trigonal Mg$_{2}$CdAg$_{3}$ (space group P-3m1, no. 164) by r²SCAN+rVV10 (remark: doubtful: it includes the strain energy of another functional's geometry) -> ΔE$_{mix}$ vs. Pm-3m MgAg and Pm-3m CdAg -8.140 meV/atom